Calculated properties

NaAgN₂O₄ (100) in Fdd2, 9.6 Å thick | BLYP | electron affinity: 3.19 eV
ordered CdSe₀.₆Te₀.₄ (010) in R3m, 6.6 Å thick | SOGGA | electron affinity: 3.99 eV
ordered In₀.₂₅Al₀.₇₅N (11-20) in R3m, 6.4 Å thick | HSEsol+SOC | electron affinity: 3.56 eV
SrInClBr₂ (010) in P2₁/m, 11.8 Å thick | r²SCAN | electron affinity: 2.20 eV
CsCu₅Se₃ (100) in Pmma, 9.9 Å thick | GGA-PBEsol | electron affinity: 3.80 eV
Ge2O3, sheet | GGA-PBEsol | electron affinity: 2.25 eV
Al₂O₃ (110) in C2/c, 9.3 Å thick | sX-LDA | electron affinity: 4.00 eV; vs experiment: Al2O3 (amorphous): electron affinity 3 eV
ZnTe in R-3m, sheet, 1 layer | mTASK | electron affinity: 3.31 eV; vs experiment: ZnTe (cubic, F-43m): electron affinity 3.5 eV
Sr₂Sb (100) in I4/mmm, 4.9 Å thick | HSE | electron affinity: 2.09 eV
La₂GeS₅ (100) in Pbam, 7.7 Å thick | optB88-vdW | electron affinity: 5.57 eV
alpha-PbCl₂ (001), 10.0 Å thick | TPSS | electron affinity: 4.15 eV
Sb₃AsSe₆ in P2₁/m, sheet, number of layers: 1 | rev-vdW-DF2 | electron affinity: 4.43 eV
SiTe in Cmc2₁, sheet, number of layers: 2 | LDA | electron affinity: 4.19 eV
InGaSTe in R3m, sheet, 3 layers | LDA (remark: doubtful) | electron affinity: 5.76 eV
SnTeS₄ in P2/m, sheet, number of layers: 2 | HSE06+D3 | electron affinity: 4.90 eV
Mo2Se3Te in Pm, sheet, 1 layer | LDA (remark: doubtful) | electron affinity: 5.20 eV
K2TiBr4I2 in C2/m, (001) surface, 18.7 Å film | TPSS | electron affinity: 4.65 eV
Cu₄ZrS₄ (001) in I-42m, 5.3 Å thick | MS0 | electron affinity: 3.77 eV
Pb3SeTe2 in Pmmn, (010) surface, 6.4 Å film | HSE | electron affinity: 3.08 eV
CsCo₃O₆ (010) in C2/m, 8.4 Å thick | GGA-PBEsol | electron affinity: 5.20 eV
CdHg₂S₃ (100) in Imm2, 8.3 Å thick | r²SCAN | electron affinity: 4.65 eV
ordered In₀.₄Ga₀.₆P₀.₈As₀.₂ (010) in Cm, 4.0 Å thick | MS-PBEl | electron affinity: 3.46 eV
CsAuClF₂ (100) in C2/m, 9.4 Å thick | r²SCAN | electron affinity: 4.79 eV
Sb2Te3, sheet | HISS | electron affinity: 4.25 eV
MnBiSe₂Br, (001) film, ca. 13 Å thick | r²SCAN (remark: not the ground state) | electron affinity: 3.76 eV
ScSbSe₂Te in Cm, sheet, number of layers: 1 | rVV10 (remark: doubtful) | electron affinity: 4.00 eV
YMoN₃ (010) in P2₁/m, 5.4 Å thick | TASK | electron affinity: 2.15 eV
Na₂PdCl₆ in R-3, sheet, number of layers: 4 | TASK | electron affinity: 6.09 eV
TeO2 in Ima2, (100) surface, 10.4 Å film | r²SCAN (remark: doubtful: the cells may differ in a second way, such as a distortion that only some of them made, so their differences needn't come from the stated change) | electron affinity: 4.16 eV
HMnCl₃ in P-1, sheet, number of layers: 2 | HSE (remark: not the ground state) | electron affinity: 2.80 eV
Rb₂KTcO₄ (100) in I-4, 12.7 Å thick | HSE | electron affinity: 1.92 eV
ordered Cd₀.₅Hg₀.₅S₀.₅Se₀.₅ (100) in Pmn2₁, 10.6 Å thick | GGA-PBEsol | electron affinity: 4.64 eV